compound	system	method	remark	result
amorphous InGaZnO4 quenched at 3 K/ps	Zn atom (bonded to 4 O; 3.24 Å from the defect) at an O vacancy (charge +2; the missing O was bonded to 2 In, 1 Ga and 1 Zn; nearest metals In at 2.3 Å, Zn at 2.4 Å, In at 2.4 Å, Ga at 2.7 Å and Zn at 3.2 Å)	DFT-r2SCAN	such values missed their lab check; a learned potential made the glass	nuclear quadrupole coupling constant C_Q of ⁶⁷Zn 14.7 MHz; asymmetry parameter η of the electric field gradient tensor 0.20
indium zinc oxide (amorphous, 1 In per 1 Zn)	Zn atom (bonded to 4 O at 1.95 to 2.04 Å), quenched structure 4, no defects	HSE06 on r2SCAN geometries	such values missed their lab check; a learned potential made the glass	nuclear quadrupole coupling constant C_Q of ⁶⁷Zn 28.1 MHz